gallium nitride (GaN), Li–Fe defect pair (Li(i)–Fe(Ga)), charge 0, spin 2, about Cs symmetry, nucleus: Ga with 4 N at 1.92 to 2.00 Å and 1 Li at 2.36 Å, 3.39 Å from the atom with the most spin, mean of 2 alike by DD-PBE0 on HSE06 geometries (remark: the isotropic part lacks core polarization) -> Fermi contact term for ⁶⁹Ga 6.01 MHz, dipolar hyperfine coupling T(⁶⁹Ga) (A∥ = A_iso + 2T) 0.56 MHz